DFT results

| formula | system | method | remark | CTL (+2/+1) relative to the o-Hf0.5Zr0.5O2 VBM [eV] | ε(+2/+1) below the CBM of orthorhombic Hf0.5Zr0.5O2 [eV] | +2/+1 trap level above the valence band edge of amorphous Al2O3 [eV] | (+2/+1) charge transition level below the CBM of amorphous Al2O3 [eV] | CTL (+1/0) relative to the o-Hf0.5Zr0.5O2 VBM [eV] | ε(+1/0) below the CBM of orthorhombic Hf0.5Zr0.5O2 [eV] |
|---|---|---|---|---|---|---|---|---|---|
| single oxygen vacancy near the interface between (100)-oriented orthorhombic Hf0.5Zr0.5O2 and the amorphous Al2O3 beneath it | interface 2 + 5.8 Å into o-Hf0.5Zr0.5O2, 2 hafnium + 1 zirconium neighbours | HSE | one site in one model; this method missed its lab check | 3.73 | 1.84 | 3.14 | 2.30 | 4.12 | 1.44 |